{"formula": "SrRuRhSi₂(100)", "sg": "I-4m2", "case": "4.2 Å film", "xc": "PBEsol", "surface energy σ [J/m²]": 1.83}